Computed values

formula	space group	functional	result
Mn2Pd5Sn	Pbam	r²SCAN+rVV10, with independent particles	imaginary part of the film's refractive index at 193 nm 1.72; n_film(193 nm) 1.28
CoPdSb₂	P3̄m1	r²SCAN+rVV10, with independent particles	imaginary part of the film's refractive index at 193 nm 1.95; n_film(193 nm) 1.27
Hf2ZnN	Cmcm	r²SCAN, with independent particles	imaginary part of the film's refractive index at 193 nm 1.79; n_film(193 nm) 1.94; absorber thickness for OD = 3 at λ = 193 nm 59 nm
YAu2Si2	I4/mmm	r²SCAN, with independent particles	imaginary part of the film's refractive index at 193 nm 1.88; n_film(193 nm) 1.43; absorber thickness for OD = 3 at λ = 193 nm 58 nm
A-site-ordered perovskite TmCu₃Fe₄O₁₂	Im3̄	r²SCAN, with independent particles	imaginary part of the film's refractive index at 193 nm 0.66; n_film(193 nm) 1.62
bcc Tb	-	r²SCAN, with independent particles	imaginary part of the film's refractive index at 193 nm 1.52; n_film(193 nm) 1.12; absorber thickness for OD = 3 at λ = 193 nm 74 nm
Fe₈Co₂Ga	C2/m	r²SCAN, with independent particles	imaginary part of the film's refractive index at 193 nm 1.48; n_film(193 nm) 1.30; absorber thickness for OD = 3 at λ = 193 nm 75 nm
La₂PbHO	I4̄m2	r²SCAN+rVV10, with independent particles	imaginary part of the film's refractive index at 193 nm 1.56; n_film(193 nm) 1.53
D022 NbAl₃	-	r²SCAN, with independent particles	imaginary part of the film's refractive index at 193 nm 3.35; n_film(193 nm) 1.52; absorber thickness for OD = 3 at λ = 193 nm 32 nm
BaRuSi	P4/nmm	r²SCAN, with independent particles	imaginary part of the film's refractive index at 193 nm 1.25; n_film(193 nm) 1.43; absorber thickness for OD = 3 at λ = 193 nm 87 nm
LaRhGa₆	P4/mmm	r²SCAN, with independent particles	imaginary part of the film's refractive index at 193 nm 2.32; n_film(193 nm) 1.16; absorber thickness for OD = 3 at λ = 193 nm 48 nm
SbTe	P3̄m1	r²SCAN+D4, with independent particles	imaginary part of the film's refractive index at 193 nm 1.34; n_film(193 nm) 1.24
Sr₉Pb₃N₂	P3̄m1	r²SCAN, with independent particles	imaginary part of the film's refractive index at 193 nm 1.17; n_film(193 nm) 0.93; absorber thickness for OD = 3 at λ = 193 nm 96 nm
TiV₆Mo₃	P2₁/m	r²SCAN, with independent particles	imaginary part of the film's refractive index at 193 nm 2.57; n_film(193 nm) 0.73; absorber thickness for OD = 3 at λ = 193 nm 44 nm
Pr₂W₃O₁₂	C2/c	r²SCAN with the gap of HSE06, with independent particles	imaginary part of the film's refractive index at 193 nm 0.61; n_film(193 nm) 2.70
Ca₃Ag₂Al₇	R3̄m	r²SCAN, with independent particles	imaginary part of the film's refractive index at 193 nm 1.81; n_film(193 nm) 0.67; absorber thickness for OD = 3 at λ = 193 nm 64 nm
Li₄CaZn₂	Cmmm	r²SCAN, with independent particles	imaginary part of the film's refractive index at 193 nm 1.15; n_film(193 nm) 0.69
Tm₃Cu₄Si₄	Immm	r²SCAN, with independent particles	imaginary part of the film's refractive index at 193 nm 2.11; n_film(193 nm) 1.56
Sc₃N₂S	P6₃/mmc	r²SCAN+rVV10, with independent particles	imaginary part of the film's refractive index at 193 nm 1.61; n_film(193 nm) 2.37
Ag₃BO₃	R32	r²SCAN, with independent particles	imaginary part of the film's refractive index at 193 nm 0.79; n_film(193 nm) 1.91; absorber thickness for OD = 3 at λ = 193 nm 134 nm
Sr₃Cu₂Sn₇	Cmmm	r²SCAN, with independent particles	imaginary part of the film's refractive index at 193 nm 1.81; n_film(193 nm) 0.94
perovskite TbScO₃	-	r²SCAN with the gap of HSE06, with independent particles	imaginary part of the film's refractive index at 193 nm 0.04; n_film(193 nm) 2.70
Ni₆Si₂B	P6̄2m	r²SCAN, with independent particles	imaginary part of the film's refractive index at 193 nm 2.12; n_film(193 nm) 2.13
chalcopyrite ZnGeP₂	-	r²SCAN+rVV10 with the gap of HSE06, with independent particles	imaginary part of the film's refractive index at 193 nm 2.92; n_film(193 nm) 2.03